{"formula": "NiSi", "sg": "Pnma", "case": "free-standing 1.28 nm thick (100) film, 20 atomic layers, both faces Si-terminated and cut 0.87 Å above the next Ni layer, with 5.4 H atoms/nm² adsorbed in an ordered layer on the top face", "xc": "r2SCAN", "density of states at the Fermi energy per conductor atom [states/(eV atom)]": 0.258}